DFT results

r2SCAN meta-GGA run on monoclinic LiZrO₅P (#15) finished: electrons per atom (filled shells, Zr 4d) = 1.7, band centre from the valence band top (filled shells, Zr 4d) = -3.13 eV, electrons per atom (filled shells, P 3p) = 1.0, band centre from the valence band top (filled shells, P 3p) = -5.23 eV, electrons per atom (filled shells, O 2p) = 5.0, band centre from the valence band top (filled shells, O 2p) = -2.51 eV
r2SCAN meta-GGA run on hexagonal Al₃ZnSc₃Si₂ (#189) finished: electrons per atom (filled shells, Sc 3d) = 2.0, band centre from the Fermi level (filled shells, Sc 3d) = -2.13 eV, electrons per atom (filled shells, Zn 3d) = 9.9, band centre from the Fermi level (filled shells, Zn 3d) = -8.33 eV, electrons per atom (filled shells, Al 3p) = 2.5, band centre from the Fermi level (filled shells, Al 3p) = -3.94 eV
r²SCAN+rVV10 run on monoclinic SnCeCs₂Se₄ (#10) finished: electrons per atom (filled shells, Cs 5p) = 6.0, band centre from the valence band top (filled shells, Cs 5p) = -9.02 eV, electrons per atom (filled shells, Ce 5d) = 2.1, electrons per atom (filled shells, Ce 4f) = 1.0, band centre from the valence band top (filled shells, Ce 4f) = -1.15 eV, electrons per atom (filled shells, Sn 5s) = 1.9
r²SCAN+rVV10 run on KCuTe (P63/mmc) finished: electrons per atom (filled shells, K 3p) = 6.0, band centre from the valence band top (filled shells, K 3p) = -14.78 eV, electrons per atom (filled shells, Cu 3d) = 9.9, band centre from the valence band top (filled shells, Cu 3d) = -2.52 eV, electrons per atom (filled shells, Te 5s) = 1.8, band centre from the valence band top (filled shells, Te 5s) = -11.58 eV
r²SCAN+rVV10 run on triclinic C₁₅H₈Cl₄N₂O (#2) finished: electrons per atom (filled shells, N 2p) = 3.6, band centre from the valence band top (filled shells, N 2p) = -5.15 eV, electrons per atom (filled shells, Cl 3p) = 5.1, band centre from the valence band top (filled shells, Cl 3p) = -3.33 eV
r2SCAN meta-GGA run on tetragonal Rh₂ZrLa (#123) finished: electrons per atom (filled shells, Rh 4d) = 8.3, band centre from the Fermi level (filled shells, Rh 4d) = -2.71 eV
r2SCAN meta-GGA run on RhCuAuIn (Pmmm) finished: electrons per atom (filled shells, Rh 4d) = 8.6, band centre from the Fermi level (filled shells, Rh 4d) = -2.05 eV, electrons per atom (filled shells, Cu 3d) = 9.8, band centre from the Fermi level (filled shells, Cu 3d) = -2.61 eV, electrons per atom (filled shells, Au 5d) = 9.6, band centre from the Fermi level (filled shells, Au 5d) = -5.02 eV
r2SCAN meta-GGA run on monoclinic Ag₂TeO₄ (#12) finished: electrons per atom (filled shells, O 2p) = 5.0, band centre from the Fermi level (filled shells, O 2p) = -3.88 eV
r2SCAN meta-GGA run on Sr6ZrO8 (Fm-3m) finished: electrons per atom (filled shells, Zr 4d) = 1.8, band centre from the valence band top (filled shells, Zr 4d) = -1.93 eV, electrons per atom (filled shells, O 2p) = 5.3, band centre from the valence band top (filled shells, O 2p) = -0.96 eV
r2SCAN meta-GGA run on monoclinic AcTl₂K₃O₆ (#12) finished: electrons per atom (filled shells, K 3p) = 5.9, band centre from the valence band top (filled shells, K 3p) = -12.41 eV, electrons per atom (filled shells, Tl 6s) = 0.9, band centre from the valence band top (filled shells, Tl 6s) = -4.89 eV, electrons per atom (filled shells, Tl 6p) = 0.7, band centre from the valence band top (filled shells, Tl 6p) = -2.21 eV
r2SCAN meta-GGA run on YCo3B2 (P6/mmm) finished: electrons per atom (filled shells, Y 4d) = 2.2, band centre from the Fermi level (filled shells, Y 4d) = -2.80 eV, electrons per atom (filled shells, Co 3d) = 7.8, band centre from the Fermi level (filled shells, Co 3d) = -2.13 eV, electrons per atom (filled shells, B 2p) = 2.6, band centre from the Fermi level (filled shells, B 2p) = -3.89 eV
r2SCAN meta-GGA run on La2Y3Si4 (P21/c) finished: electrons per atom (filled shells, Si 3p) = 3.0, band centre from the Fermi level (filled shells, Si 3p) = -2.22 eV